{"formula": "monoclinic BiMoO4F", "sg": "#12", "xc": "hybrid DFT (HSE06)", "calculated min. direct gap [eV]": 4.75, "calculated Eg^SOC [eV]": 4.32, "calculated direct band gap with SOC [eV]": 4.47}
{"formula": "orthorhombic MgHf5Pd6", "sg": "#71", "xc": "DFT (r2SCAN)", "abs. cross section per particle volume (small sphere in water, 400–700 nm) [μm²/μm³]": 26, "abs. cross section per particle volume (small sphere in water, 700–1350 nm) [μm²/μm³]": 6.1}